Computed values

crystal & system & functional & remark & E$_{m}$(Hf_Rh–V_Rh) along [$\bar{1}$01] [eV] & E$_{m}$(Hf_Rh–V_Rh) along [1$\bar{2}$1] [eV] & migration energy of the Hf interstitial or interstitialcy along [$\bar{1}$01] [eV] & migration energy of the Hf interstitial or interstitialcy along [1$\bar{2}$1] [eV] \\
\hline
Hf interface diffusion at the Rh(111) ∥ α-quartz SiO$_{2}$(0001) CSL interface (O-terminated) & 13:4 heterointerface supercell, azimuthal angle 13.9°, misfit strain of -1.5% and -1.5% accommodated in SiO$_{2}$ & PBEsol & the same calculation in r2SCAN missed its lab check; an idealized interface; metastable, as the host can rebuild around the defect & 2.48 & 2.48 & 2.13 & 2.13 \\